DFT results

At the DFT-PBEsol level, a molybdenum substitutional on niobium in lithium orthoniobate [I-43m] (1 of 4 replaced) shows a total spin moment ms of the cell of 1 Bohr magnetons and a max. atomic spin moment ms of 0.500 Bohr magnetons.
According to DFT-r2SCAN, a neutral Mg vacancy (site 1 of 3) in Mg3CdZn3O7 [Cm] (28-atom cell) (remark: doubtful: the run may have ended in a false, metastable or unconverged electronic or spin state) has a total spin moment ms of the cell of 0.000 Bohr magnetons.
According to DFT-PBEsol, Mn substituting for Fe in rhombohedral BiFeO3 [R3c] (1 in 6) has a total spin moment ms of the cell of 0.992 Bohr magnetons and a max. atomic spin moment ms of 3.637 Bohr magnetons.
At the rSCAN level, a neutral silicon vacancy (site 1 of 2) in silica [Pmma] (periodic cell with 36 atoms) shows a total spin moment ms of the cell of 4 Bohr magnetons and a max. atomic spin moment ms of 0.808 Bohr magnetons.
At the DFT-PBEsol level, Bi substituting for Sn in MnCo2Sn [Fm-3m] (1 in 8) (remark: doubtful) shows a total spin moment ms of the cell of 41.07 Bohr magnetons.
At the DFT-PBEsol level, a neutral interstitial hydrogen atom in Na2LiIrCl6 [R3] (periodic cell with 40 atoms) shows a total spin moment ms of the cell of 1 Bohr magnetons.
At the MGGAC level, a gold substitutional on scandium (site 1 of 2) in Y3ScO6 [R-3] (1 of 4 replaced) shows a total spin moment ms of the cell of 2.001 Bohr magnetons and a max. atomic spin moment ms of 0.961 Bohr magnetons.
At the DFT-r2SCAN level, a neutral arsenic vacancy in Cd3AsI3 [Pm] (periodic cell with 28 atoms) shows a total spin moment ms of the cell of 1 Bohr magnetons and a max. atomic spin moment ms of 0.091 Bohr magnetons.
At the rVV10 level, an iodine substitutional on sulfur in orthorhombic silicon disulfide (1 of 24 replaced) shows a total spin moment ms of the cell of 1 Bohr magnetons and a max. atomic spin moment ms of 0.129 Bohr magnetons.
According to DFT-PBEsol, a zinc substitutional on thallium (9-fold site) in GdTl9Te6 [I4/m] (1 of 18 replaced) (remark: doubtful) has a total spin moment ms of the cell of 14 Bohr magnetons and a max. atomic spin moment ms of 6.923 Bohr magnetons.
At the DFT-PBEsol level, a neutral cesium vacancy in CsGdS2 [P63/mmc] (periodic cell with 32 atoms) shows a total spin moment ms of the cell of 55 Bohr magnetons and a max. atomic spin moment ms of 6.918 Bohr magnetons.
At the DFT-PBEsol level, Zr substituting for Mo (site 1 of 2) in β-MgMoO4 [C2/m] (1 in 4) shows a total spin moment ms of the cell of 2 Bohr magnetons and a max. atomic spin moment ms of 0.552 Bohr magnetons.